DFT results

## orthorhombic IrYSi [Pnma], geometry optimized at the r²SCAN level, axis convention b < a < c
r2SCAN + SOC results
(ρ₀λ)_a, constant mean free path: 41.2 ×10⁻¹⁶ Ω m²
ρλ along the b axis at constant λ: 22.5 ×10⁻¹⁶ Ω m²
c-axis ρ₀λ figure of merit in the constant-mean-free-path approximation: 33.1 ×10⁻¹⁶ Ω m²
ratio λ/⟨σ⟩ of mean free path to direction-averaged conductivity (constant λ): 30.3 ×10⁻¹⁶ Ω m²

## NbRh [P2/m]
r2SCAN + SOC results
remark: not checked against measurements; the phonons aren't converged; the lattice has imaginary phonons at 295 K in one or more functionals
ρ·λ figure of merit along a (xx, constant mean free path): 6.82 ×10⁻¹⁶ Ω m²
ρλ product (constant mean free path), yy, along b: 6.57 ×10⁻¹⁶ Ω m²
zz component of the ρλ product, constant mean free path approximation: 12.3 ×10⁻¹⁶ Ω m²
(ρλ)_xz, constant mean free path: -0.228 ×10⁻¹⁶ Ω m²
ρλ averaged over directions at constant λ: 7.89 ×10⁻¹⁶ Ω m²

## orthorhombic NiMgGe [Pnma]
RPBE results
remark: not checked against measurements
(ρ₀λ)_a, constant mean free path: 21.1 ×10⁻¹⁶ Ω m²
ρλ along the b axis at constant λ: 10.3 ×10⁻¹⁶ Ω m²
c-axis ρ₀λ figure of merit in the constant-mean-free-path approximation: 15.7 ×10⁻¹⁶ Ω m²
ρλ averaged over directions at constant λ: 14.5 ×10⁻¹⁶ Ω m²

## rocksalt ScAs, r2SCAN-relaxed structure
r2SCAN + SOC results
ρλ at constant λ: 52.6 ×10⁻¹⁶ Ω m²

## B2 GaRh [Pm-3m], r2SCAN-relaxed structure
DFT-HSE06 results
ρλ at constant λ: 15.6 ×10⁻¹⁶ Ω m²

## tetragonal Ni<sub>2</sub>CaSi<sub>2</sub> [I4/mmm], r2SCAN-relaxed structure
DFT-HSE06 results
(ρ₀λ)_a, constant mean free path: 8.82 ×10⁻¹⁶ Ω m²
c-axis ρ₀λ figure of merit in the constant-mean-free-path approximation: 10.7 ×10⁻¹⁶ Ω m²
ratio λ/⟨σ⟩ of mean free path to direction-averaged conductivity (constant λ): 9.38 ×10⁻¹⁶ Ω m²

## L12 Sn<sub>3</sub>La, r2SCAN-relaxed structure
DFT-r2SCAN results
ρλ at constant λ: 9.54 ×10⁻¹⁶ Ω m²

## orthorhombic WTe<sub>2</sub>, r2SCAN-relaxed structure, a < b < c
DFT-HSE06 results
remark: without dispersion, so weakly bound layers or chains may lie too far apart; its Fermi surface is small, so slight doping could change this greatly; this method found a gap on its coarse mesh, which may be false
(ρ₀λ)_a, constant mean free path: 225 ×10⁻¹⁶ Ω m²
ρλ along the b axis at constant λ: 267 ×10⁻¹⁶ Ω m²
c-axis ρ₀λ figure of merit in the constant-mean-free-path approximation: 1380 ×10⁻¹⁶ Ω m²
ratio λ/⟨σ⟩ of mean free path to direction-averaged conductivity (constant λ): 337 ×10⁻¹⁶ Ω m²

## alpha-AlTi<sub>3</sub>C<sub>2</sub>, r2SCAN-relaxed structure
DFT-PBEsol results
(ρ₀λ)_a, constant mean free path: 14.5 ×10⁻¹⁶ Ω m²
c-axis ρ₀λ figure of merit in the constant-mean-free-path approximation: 62.5 ×10⁻¹⁶ Ω m²
ratio λ/⟨σ⟩ of mean free path to direction-averaged conductivity (constant λ): 19.5 ×10⁻¹⁶ Ω m²

## hexagonal Al<sub>3</sub>NiY<sub>3</sub>Ge<sub>2</sub> [P-62m], r2SCAN-relaxed structure
DFT-r2SCAN results
(ρ₀λ)_a, constant mean free path: 19.1 ×10⁻¹⁶ Ω m²
c-axis ρ₀λ figure of merit in the constant-mean-free-path approximation: 30.7 ×10⁻¹⁶ Ω m²
ratio λ/⟨σ⟩ of mean free path to direction-averaged conductivity (constant λ): 21.9 ×10⁻¹⁶ Ω m²

## HfIr3 [Pm-3m], r2SCAN structure
DFT-HSE06 results
ρλ at constant λ: 9.63 ×10⁻¹⁶ Ω m²

## tetragonal PdBi<sub>2</sub>O<sub>4</sub> [I4cm], r2SCAN-relaxed structure
DFT-r2SCAN results
remark: it has a gap, or nearly one, in some functional, so may be no metal
(ρ₀λ)_a, constant mean free path: 76.6 ×10⁻¹⁶ Ω m²
c-axis ρ₀λ figure of merit in the constant-mean-free-path approximation: 60.7 ×10⁻¹⁶ Ω m²
ratio λ/⟨σ⟩ of mean free path to direction-averaged conductivity (constant λ): 70.5 ×10⁻¹⁶ Ω m²

## tetragonal IrSrGe<sub>3</sub> [I4mm], r2SCAN-relaxed structure
DFT-r2SCAN results
(ρ₀λ)_a, constant mean free path: 24.3 ×10⁻¹⁶ Ω m²
c-axis ρ₀λ figure of merit in the constant-mean-free-path approximation: 14.3 ×10⁻¹⁶ Ω m²
ratio λ/⟨σ⟩ of mean free path to direction-averaged conductivity (constant λ): 19.7 ×10⁻¹⁶ Ω m²

## NbRhP [Pnma], r2SCAN structure, axes b < a < c
DFT-r2SCAN results
(ρ₀λ)_a, constant mean free path: 18.0 ×10⁻¹⁶ Ω m²
ρλ along the b axis at constant λ: 13.8 ×10⁻¹⁶ Ω m²
c-axis ρ₀λ figure of merit in the constant-mean-free-path approximation: 17.9 ×10⁻¹⁶ Ω m²
ratio λ/⟨σ⟩ of mean free path to direction-averaged conductivity (constant λ): 16.3 ×10⁻¹⁶ Ω m²

## Ni2SnP [Pnma], r2SCAN structure, axes b < c < a
LAK results
(ρ₀λ)_a, constant mean free path: 19.9 ×10⁻¹⁶ Ω m²
ρλ along the b axis at constant λ: 9.72 ×10⁻¹⁶ Ω m²
c-axis ρ₀λ figure of merit in the constant-mean-free-path approximation: 25.2 ×10⁻¹⁶ Ω m²
ratio λ/⟨σ⟩ of mean free path to direction-averaged conductivity (constant λ): 15.6 ×10⁻¹⁶ Ω m²

## cubic Pd<sub>3</sub>SrO<sub>4</sub> [Pm-3n], r2SCAN-relaxed structure
DFT-r2SCAN results
remark: it has a gap, or nearly one, in some functional, so may be no metal
ρλ at constant λ: 111 ×10⁻¹⁶ Ω m²

## tetragonal Pt<sub>5</sub>SiSb [P4/mmm], r2SCAN-relaxed structure
r2SCAN + SOC results
(ρ₀λ)_a, constant mean free path: 22.3 ×10⁻¹⁶ Ω m²
c-axis ρ₀λ figure of merit in the constant-mean-free-path approximation: 11.6 ×10⁻¹⁶ Ω m²
ratio λ/⟨σ⟩ of mean free path to direction-averaged conductivity (constant λ): 17.0 ×10⁻¹⁶ Ω m²

## orthorhombic RuScSi [Pnma], geometry optimized at the r²SCAN level, axis convention b < a < c
DFT-r2SCAN results
(ρ₀λ)_a, constant mean free path: 24.1 ×10⁻¹⁶ Ω m²
ρλ along the b axis at constant λ: 9.78 ×10⁻¹⁶ Ω m²
c-axis ρ₀λ figure of merit in the constant-mean-free-path approximation: 13.0 ×10⁻¹⁶ Ω m²
ratio λ/⟨σ⟩ of mean free path to direction-averaged conductivity (constant λ): 13.6 ×10⁻¹⁶ Ω m²

## Ca3Au4 [R-3], r2SCAN structure
DFT-HSE06 results
(ρ₀λ)_a, constant mean free path: 24.4 ×10⁻¹⁶ Ω m²
c-axis ρ₀λ figure of merit in the constant-mean-free-path approximation: 21.3 ×10⁻¹⁶ Ω m²
ratio λ/⟨σ⟩ of mean free path to direction-averaged conductivity (constant λ): 23.3 ×10⁻¹⁶ Ω m²

## D019 Ni<sub>3</sub>Zr [P6<sub>3</sub>/mmc], r2SCAN-relaxed structure
DFT-PBEsol results
(ρ₀λ)_a, constant mean free path: 46.6 ×10⁻¹⁶ Ω m²
c-axis ρ₀λ figure of merit in the constant-mean-free-path approximation: 16.5 ×10⁻¹⁶ Ω m²
ratio λ/⟨σ⟩ of mean free path to direction-averaged conductivity (constant λ): 29.0 ×10⁻¹⁶ Ω m²

## cubic In<sub>2</sub>RhLi [Fm-3m], r2SCAN-relaxed structure
DFT-r2SCAN results
ρλ at constant λ: 9.47 ×10⁻¹⁶ Ω m²

## hexagonal Sn<sub>3</sub>Zr<sub>5</sub>B [P6<sub>3</sub>/mcm], r2SCAN-relaxed structure
DFT-HSE06 results
(ρ₀λ)_a, constant mean free path: 48.9 ×10⁻¹⁶ Ω m²
c-axis ρ₀λ figure of merit in the constant-mean-free-path approximation: 12.5 ×10⁻¹⁶ Ω m²
ratio λ/⟨σ⟩ of mean free path to direction-averaged conductivity (constant λ): 24.8 ×10⁻¹⁶ Ω m²

## L12 Rh<sub>3</sub>Nb
RPBE results
remark: not checked against measurements
ρλ at constant λ: 9.44 ×10⁻¹⁶ Ω m²

## ZrMoP [P-62m], r2SCAN structure
DFT-r2SCAN results
(ρ₀λ)_a, constant mean free path: 38.3 ×10⁻¹⁶ Ω m²
c-axis ρ₀λ figure of merit in the constant-mean-free-path approximation: 17.8 ×10⁻¹⁶ Ω m²
ratio λ/⟨σ⟩ of mean free path to direction-averaged conductivity (constant λ): 27.6 ×10⁻¹⁶ Ω m²